Simulation summary

Q: What does DD-RSH-CAM with spin-orbit coupling give for SiAs₄Se₈ (space group F-43m)?
A: The theoretical energy by which the lowest direct gap exceeds the band gap with the DD-RSH-CAM functional is 0.73 eV.

Q: What does the study of adsorption in HSE06 (starting from r2SCAN's structures) give for Cu₇Pd₆ (0001) (space group P6₃/mmc)?
A: The E_ads of CO (HSE06) is -1.401 eV.

Q: What does RPBE give for Sn₄Pd₈DyLi₃ (110) (space group Pm-3m)?
A: The RPBE adsorption energy of O is 0.02 eV, the RPBE-calculated adsorption energy E_ads for CO is -0.77 eV and the difference in adsorption energy (O minus CO) calculated with the RPBE functional is 0.789 eV.

Task: estimate the r2SCAN result for MgP₂ (space group Pna2₁).
Answer: density 2.07 g cm⁻³, energy relative to competing phases 63 meV/atom and cohesive energy 3.31 eV per atom

Task: estimate the RPBE result for GaW₂ (01-11) (space group P-3m1).
Answer: RPBE adsorption energy of N -0.96 eV

Task: estimate the an independent-particle absorption spectrum (r2SCAN, shifted to HSE06's gap) result for GaZn₂O₂N (space group P6₃mc) (gap: HSE06, wavelength: 589, thickness: 500).
Answer: theoretical energy of the absorption threshold above the fundamental gap 0.02 eV, optical constant n at 589 nm 2.16 and birefringence (λ = 589 nm) 0.006

Q: What does r2SCAN+rVV10 give for CuSr₂N₂ (space group I4/mmm)?
A: The degree of elongation of the equilibrium particle shape is 1.18, the flatness of the equilibrium crystal shape is 1, the percentage area of the main crystallographic form in the equilibrium habit is 63 %, the mean specific surface energy of the Wulff polyhedron is 0.80 J m⁻² and the E_form (5 nm NP) is -0.484 eV per atom.

Task: estimate the derived from a search for surface states (r2SCAN) result for lanthanum polyphosphate (LaP₃O₉) (space group C222₁).
Answer: surface-to-bulk band gap ratio (semilocal DFT) 80 %

Task: estimate the r2SCAN result for Ir₂Zr₂Ca (space group P4/mbm).
Answer: density 9.95 g cm⁻³, energy relative to competing phases 122 meV/atom, cohesive energy 6.20 eV per atom and density of states at the Fermi level 0.79 per eV per atom

Q: What does r2SCAN give for MnCr2Se4 (space group C2/m)?
A: The formation energy is -0.87 eV per atom.

Task: estimate the RPA, on RPBE's structures result for the (001) surface of Fe2Co3 (space group I4/mmm) (sites: 1).
Answer: hydrogen adsorption energy in the random phase approximation -0.15 eV

Q: What does r2SCAN give for Au₄V₂C (0001) (space group P-3m1)?
A: The E_surf is 0.79 J m⁻².